Simulation summary

Task: estimate the rev-vdW-DF2 result for Pd_2 cluster on 1L-MoTe2 (lowest form found, unreacted with the surface) (remark: the same calculation in r2SCAN+rVV10 missed its lab check).
Answer: −E_form per atom of the adsorbed cluster, relative to isolated adatoms (positive = stable) -0.07 eV, detachment energy of one atom to an isolated adatom -0.13 eV, energy per metal atom referenced to the bulk phase of the metal 1.57 eV and E_bind per atom, free-atom reference (positive = stable) 2.46 eV

Q: What does r²SCAN+rVV10 give for a 6-atom Cu cluster on hydroxylated monoclinic HfO2(-111), with 2.3 terminal OH and 2.3 bridging OH per nm² (lowest form found, unreacted with the surface) (remark: this method missed its lab check)?
A: The −E_form per atom of the adsorbed cluster, relative to isolated adatoms (positive = stable) is 1.17 eV.

Q: What does GGA-PBEsol give for Sn_4 on β-Si3N4(10-10) (4.5 NH2 nm⁻² and 4.5 NH nm⁻²) (lowest form found, unreacted with the surface) (remark: the same calculation in r2SCAN+rVV10 missed its lab check; may include a change of the surface itself)?
A: The −E_form per atom of the adsorbed cluster, relative to isolated adatoms (positive = stable) is 1.43 eV, the detachment energy of one atom to an isolated adatom is 2.58 eV and the fragmentation energy, N → 2 + 2 atoms, both fragments adsorbed is 2.24 eV.

Task: estimate the r²SCAN+rVV10 result for Ta_3/NH-TiN(111) (full NH layer on the next N sites) (lowest form found, including any reaction with the surface) (remark: this method missed its lab check; it reacts with the surface, and a lower structure may well be missing; an idealized termination).
Answer: −E_form per atom of the adsorbed cluster, relative to isolated adatoms (positive = stable) -0.03 eV and energy per metal atom referenced to the bulk phase of the metal -0.01 eV

Q: What does rev-vdW-DF2 give for Zn6 cluster adsorbed on clean GaAs(110) (lowest form found, unreacted with the surface) (remark: the same calculation in r2SCAN+rVV10 missed its lab check; the flat form isn't level)?
A: The −E_form per atom of the adsorbed cluster, relative to isolated adatoms (positive = stable) is 0.03 eV, the detachment energy of one atom to an isolated adatom is 0.12 eV, the energy per metal atom referenced to the bulk phase of the metal is 0.40 eV, the E_bind per atom, free-atom reference (positive = stable) is 0.70 eV, the fragmentation energy, N → 4 + 2 atoms, both fragments adsorbed is 0.24 eV and the fragmentation energy, N → 3 + 3 atoms, both fragments adsorbed is 0.08 eV.

Task: estimate the r²SCAN+rVV10 result for Mg_5 cluster on clean Si-Co-Si-trilayer-terminated CoSi2(111) (lowest form found, unreacted with the surface) (remark: this method missed its lab check; a larger cell may hold a lower, longer shape).
Answer: −E_form per atom of the adsorbed cluster, relative to isolated adatoms (positive = stable) -0.74 eV, detachment energy of one atom to an isolated adatom -2.09 eV, energy per metal atom referenced to the bulk phase of the metal -0.66 eV, E_bind per atom, free-atom reference (positive = stable) 2.47 eV and fragmentation energy, N → 3 + 2 atoms, both fragments adsorbed -2.49 eV

Q: What does RPBE give for a 3-atom Re cluster on the clean TiSi2 (C54) (001) surface (lowest form found, unreacted with the surface) (remark: the same calculation in r2SCAN+rVV10 missed its lab check; rests on an intact structure that is metastable against reacting with the surface; the flat form may be barely stable, or a saddle; the thin slab distorts; the surface is metastable, as it has a lower form)?
A: The −E_form per atom of the adsorbed cluster, relative to isolated adatoms (positive = stable) is 0.44 eV, the detachment energy of one atom to an isolated adatom is 0.67 eV, the energy per metal atom referenced to the bulk phase of the metal is 1.61 eV and the E_bind per atom, free-atom reference (positive = stable) is 5.44 eV.

Task: estimate the rev-vdW-DF2 result for a 5-atom Zn cluster on graphene (lowest form found, unreacted with the surface) (remark: the same calculation in r2SCAN+rVV10 missed its lab check; a larger cell may hold a lower, longer shape).
Answer: −E_form per atom of the adsorbed cluster, relative to isolated adatoms (positive = stable) 0.14 eV, detachment energy of one atom to an isolated adatom 0.14 eV, energy per metal atom referenced to the bulk phase of the metal 0.84 eV, E_bind per atom, free-atom reference (positive = stable) 0.27 eV and fragmentation energy, N → 3 + 2 atoms, both fragments adsorbed 0.48 eV

Task: estimate the rev-vdW-DF2 result for Zn5 cluster adsorbed on clean GaN(10-10) (lowest form found, unreacted with the surface) (remark: the same calculation in r2SCAN+rVV10 missed its lab check).
Answer: −E_form per atom of the adsorbed cluster, relative to isolated adatoms (positive = stable) 0.15 eV, detachment energy of one atom to an isolated adatom 0.43 eV, energy per metal atom referenced to the bulk phase of the metal 0.12 eV, E_bind per atom, free-atom reference (positive = stable) 0.99 eV and fragmentation energy, N → 3 + 2 atoms, both fragments adsorbed 0.68 eV

Q: What does rev-vdW-DF2 give for the Al_4 cluster supported on bare rutile TiO2(110) (lowest form found, unreacted with the surface) (remark: the same calculation in r2SCAN+rVV10 missed its lab check; an atom lies within the surface; the lowest form lies wholly beneath the top layer; the intact adatom is only metastable; the program warned about an electronic state; depends on the slab's thickness)?
A: The −E_form per atom of the adsorbed cluster, relative to isolated adatoms (positive = stable) is -0.46 eV and the detachment energy of one atom to an isolated adatom is -0.70 eV.

Q: What does r²SCAN+rVV10 give for cobalt cluster (n = 2) on a bare TaN(100) substrate in the distorted cubic phase (lowest form found, unreacted with the surface) (remark: this method missed its lab check; the intact adatom is only metastable; the slab's magnetism may be an artefact; a soft, vacancy-free slab, unlike the real crystal)?
A: The −E_form per atom of the adsorbed cluster, relative to isolated adatoms (positive = stable) is 0.48 eV and the detachment energy of one atom to an isolated adatom is 0.96 eV.

Q: What does GGA-PBEsol give for cobalt 6-mer on clean hexagonal La2O3(0001) (lowest form found, unreacted with the surface) (remark: the same calculation in r2SCAN+rVV10 missed its lab check)?
A: The −E_form per atom of the adsorbed cluster, relative to isolated adatoms (positive = stable) is 2.28 eV, the detachment energy of one atom to an isolated adatom is 2.82 eV, the energy per metal atom referenced to the bulk phase of the metal is 1.81 eV, the E_bind per atom, free-atom reference (positive = stable) is 4.01 eV, the fragmentation energy, N → 4 + 2 atoms, both fragments adsorbed is 2.69 eV and the fragmentation energy, N → 3 + 3 atoms, both fragments adsorbed is 2.33 eV.

Q: What does rev-vdW-DF2 give for cobalt cluster (n = 6) on a bare monoclinic-phase ZrO2(-111) substrate (lowest form found, unreacted with the surface) (remark: the same calculation in r2SCAN+rVV10 missed its lab check; rests on an intact structure that is metastable against reacting with the surface)?
A: The −E_form per atom of the adsorbed cluster, relative to isolated adatoms (positive = stable) is 1.66 eV and the detachment energy of one atom to an isolated adatom is 1.88 eV.